First-principles data

rev-vdW-DF2 run on the reaction MoHOF3* → MoOF3* + H* on Mo(110) (remark: this method missed its lab check) finished: activation energy from the adsorbed reactant = 0.27 eV
optB88-vdW//rev-vdW-DF2 run on AlClI* → AlI* + Cl* on Al/Rh-terminated RhAl(110) (remark: the same calculation in rev-vdW-DF2 missed its lab check; a pose with a barely broken bond is lower; a lower path, on which other bonds change too, may exist) finished: activation energy from the adsorbed reactant = 0.56 eV
rev-vdW-DF2 run on CHNH2* → CNH2* + H* on Al/Co-terminated CoAl(110) (remark: this method missed its lab check; the saddle is mainly another motion than the bond's breaking) finished: activation energy from the adsorbed reactant = 0.20 eV
RPBE//rev-vdW-DF2 run on surface reaction CH3C(O)CHC(CH2)O(ads) → CH3CCHC(CH2)O(ads) + O(ads) on ScSi(010) with mixed Sc/Si termination (c < a < b) (remark: the program warned about an electronic state; the surface itself rearranges) finished: activation energy from the adsorbed reactant = 1.66 eV